Calculated properties

Task: estimate the r2SCAN result for an O atom (bonded to 1 Ga and 2 Zn; 1.70 Å from the defect) at an O vacancy holding two H (charge +2; as one H on metal and a hydroxyl; the missing O was bonded to 2 In and 1 Zn; nearest metals In at 2.1 Å, In at 2.1 Å, Zn at 2.6 Å, Zn at 3.6 Å and Zn at 3.6 Å) in reduced-density amorphous InGaZnO<sub>4</sub> (ρ = 5.53 g cm⁻³) (remark: not checked against measurements; a learned potential made the glass; without the cell's charged background, about 0.2 eV higher per unit of positive charge; with the core hole its sign may differ).
Answer: initial-state O 1s binding-energy shift (relative to its element's mean in the defect-free film) 0.77 eV and initial-state O 1s binding-energy shift (relative to the same atom without the defect) 0.79 eV